Computed values

With rev-vdW-DF2, we obtain for a neutral Hg vacancy defect (VHg) (next to 4 S) in Hg3Zn5S4Te4 (Pm) (32-atom cell, chemical potentials of the pure elements) (remark: doubtful: it includes the strain energy of another functional's geometry) a ΔEf of 1.3 eV. With r²SCAN+D3(BJ), we obtain for TaTe5 (Cmcm) a calculated band gap of 0.0 eV.